DFT results

- InAlAsSb [R3m], (11-20) surface, 8.7 Å film: PET-MAD-S 1.6 (machine-learned potential) surface energy per unit area 0.48 J/m^2
- Ir6NbScB [F-43m], Sn_Nb defect, on 1 of 4 sublattice sites: DFT (PBE) energy of substitution 1.44 eV
- Nb5TaP6(010) [Imm2], 10.0 Å thick film: DFT (r2SCAN) N(E) within ~0.2 eV of EF 0.475 states/eV per atom
- MoWO6 [Pm], freestanding sheet, 1-layer-thick film: DFT (PBEsol) (remark: doubtful) ionisation energy 7.97 eV
- Ti5ZrN6(100) [C2/m], 19.2 Å thick film: r2SCAN+rVV10 surface energy per unit area 2.07 J/m^2
- AlInO3(10-10) [P63/mmc], 5.6 Å thick film: PET-MAD-S 1.6+D3(BJ) (machine-learned potential) surface energy per unit area 1.22 J/m^2
- GaInS2 [P-3m1]: HSEsol calculated bandgap 1.82 eV
- moissanite-6H (SiC), Al_Si defect (site 1 of 3), on 1 of 24 sublattice sites: RPBE (remark: doubtful: it includes the strain energy of another functional's geometry) energy of substitution 1.58 eV
- BN, sheet, under +1.6% of biaxial strain in its plane: PBEsol+D3(BJ) electron affinity 1.43 eV
- ReTiSi(10-10) [P-62m], 13.8 Å thick film: DFT (r2SCAN) (remark: doubtful: it includes the strain energy of another functional's geometry) surface energy per unit area 2.97 J/m^2
- SnTaS3Se [Pm], Ga_Sn defect, on 1 of 4 sublattice sites: PET-OMAD-S (machine-learned potential) (remark: doubtful: it includes the strain energy of another functional's geometry) energy of substitution -0.07 eV
- AlGa2PAs2 [P3m1]: DFT (PBEsol) formation energy per atom -0.39 eV per atom
- NbTiGe4 [F222]: DFT (PBEsol) formation energy per atom -0.48 eV per atom
- PtS2, Al_Pt defect in a sheet, 25% Al-doped: DFT (PBEsol) WF 6.43 eV
- ZnCd3S4 [Cm]: Stillinger-Weber (force field) atomic volume 23.5 Å³ per atom
- Bi2Mg2Ca(0001) [P-3m1], 22.8 Å thick film: DFT (PBE) surface energy per unit area 0.47 J/m^2
- NiO [R-3m], Cu substituting for Ni, 1 in 14: DFT (PBE) unit-cell parameter a 2.971 Å, unit cell dimension c 7.243 Å, ⟨d⟩ from the doped site to its 6 NNs 2.150 Å, volume change per atom 0.266 %
- Zr2GeSiO8 [P2/m]: DFT (PBEsol) atomic volume 10.7 Å³ per atom
- Hf3ZrSe8 [C2/m]: PBE0@PBE calculated bandgap 1.86 eV
- B20 CoSi(001), 4.4 Å thick film: DFT (PBEsol) average nearest-neighbor distance ⟨dNN⟩ 2.269 Å, separation of the film's two opposite outermost atomic planes 2.834 Å, shortest interatomic distance d_min 2.256 Å
- ZnHgSSe [R3m]: DFT (LDA) calculated smallest direct gap 0.282 eV
- Al4Se3S [P3m1], neutral Se-on-S antisite, 32-atom cell, from the pure elements: MACE-MPA-0+D3(BJ) (machine-learned potential) energy of formation 0.32 eV
- ZnMnSe2(10-10) [P-3m1], 6.5 Å thick film: DFT (LDA) N(E) within ~0.2 eV of EF 0.229 states/eV per atom, electron spin polarization in an energy window around EF -30.48 %, largest atomic spin magnetic moment 4.521 Bohr magnetons
- Al2Ga4P5N [C2], Ge_Ga defect (next to 1 N and 3 P), 25% Ge-doped: DFT (r2SCAN) (remark: doubtful: the cells may differ in a second way, such as a distortion that only some of them made, so their differences needn't come from the stated change) calculated max. energy gap near EF 0.423 eV